When Im-3m Fe(110) on P21/c HfO2(10-1) is calculated with r2SCAN+rVV10 with HSE06 band edges (remark: this method failed a lab check: a barrier's change between two metals on one substrate), the n-type SBH is 1.90 eV and the p-type SBH is 3.77 eV. We ran r2SCAN+rVV10 with HSE06 band edges on 1L SnSe/Tl(101̄0) (remark: this method failed a lab check: a barrier's change between two contacts, against spectra) and found that its n-type SBH is 0.503 eV and its p-type SBH is 1.04 eV. When 1L WSSe (S side down)/NbS₂ is calculated with r2SCAN+rVV10 with HSE06 band edges (remark: this method failed a lab check: a barrier's change between two contacts, against spectra), the n-type SBH is 1.77 eV and the p-type SBH is 0.160 eV. We ran r2SCAN+rVV10 with HSE06 band edges on Fe(110)/CaMgC₂O₆(101̄1) (remark: this method failed a lab check: a barrier's change between two metals on one substrate) and found that its n-type SBH is 2.33 eV and its p-type SBH is 4.87 eV.